Calculated properties

cubic TiS (space group No. 216) was studied in PW91 (remark: doubtful: it includes the strain energy of another functional's geometry), where its enthalpy of formation equals -1.01 eV per atom. In the lab, TiS (NiAs type, P63/mmc) shows a formation enthalpy of -271.96 kJ/mol (298 K).

Within MS2, TiTaNbC3 (space group I4mm) (+0.8% biaxial strain in the (001) plane) is found to have a calculated band-gap energy of 0.00 eV.

Within PBE+D4, rhombohedral ordered Cd0.5Zn0.5O (space group No. 160) (+1% (11-20) biaxial strain, out-of-plane dimension fixed) is found to have an energy difference ΔE with respect to the unstrained lattice of 2.253 meV/atom and an avg. in-plane stress (+ = tension) of 2.459 GPa.

Within DFT (PBE), Al4P2AsSb (space group Cm) (+1.5% uniaxial strain along [010]) is found to have a calculated band-gap energy of 0.87 eV.

monoclinic Al2B2N3Sb (space group No. 8) was studied in DFT (PBEsol), where its mean distance between the Sb site and its first-shell neighbors equals 2.313 Å.

Within r2SCAN meta-GGA, trigonal C7Si (space group No. 156) is found to have a volume per atom of 6.8 Å3/atom.

A 2D form of Bi2Te2S (in-plane strain: +4%, biaxial) was studied in DFT (PBEsol), where its hole effective mass (harmonic mean over directions) equals 0.805 m_e.

Li4CaCdGe2 (space group R-3m) (+2% biaxial strain in the (0001) plane) was studied in DFT (PBE), where its lattice parameter a equals 4.724 Å, its unit cell dimension c equals 23.04 Å, its density ρ equals 3.642 g/cc, its average nearest-neighbor distance ⟨d_NN⟩ equals 2.767 Å, its minimum distance from Li to its nearest neighbors equals 2.647 Å and its distance from Li to its farthest first-shell neighbor equals 3.311 Å.

Within MS2, a 2D form of SnSSe is found to have a hole effective mass (harmonic mean over directions) of 0.503 m_e.

Within GW (G0W0 from PBE), orthorhombic LiNO2 (space group No. 44) is found to have a calculated band-gap energy of 5.46 eV.

Within GFN1-xTB (tight binding), trigonal ordered Sn0.2Si0.8C (space group No. 156) ([1-100], [11-20] shear strain component = +1.12%) is found to have a hole effective mass (harmonic mean over directions) of 1.288 m_e, an energy difference ΔE with respect to the unstrained lattice of 0.627 meV/atom and a σ_shear of 1.539 GPa.

tetragonal SrNiMnAs2 (space group No. 119) was studied in optB88-vdW, where its mean density of states in a window of roughly ±0.2 eV centred on E_F equals 0.571 states/eV per atom, its spin polarization around the Fermi energy equals 56.08 % and its largest single-site spin moment (m_max) equals 3.036 μ_B.